Computed values

RbCaCl3 (rubidium calcium chloride) in P4/mbm, No. 127 was studied in HSE06, where its CBM effective mass equals 0.42 mₑ.